First-principles data

Calculations on the reaction Al(CH3)2* + MoO2Cl2* → Al(CH3)2Cl* + MoO2Cl* on Mo(321) with harmonic transition-state theory on optB88-vdW//rev-vdW-DF2 (remark: the same calculation in rev-vdW-DF2 missed its lab check on barriers; the barrier may be too low, as DFT didn't follow the whole path; a much lower path may exist) yield a log10 of the forward rate constant in site⁻¹ s⁻¹ at 200 °C and unit coverages of -6.9, a log10 of the forward rate constant in site⁻¹ s⁻¹ at 300 °C and unit coverages of -3.4, a log10 of the forward rate constant in site⁻¹ s⁻¹ at 400 °C and unit coverages of -1.0 and a log10(k_rev/s⁻¹) at 300 °C, per site at unit coverages of -2.6.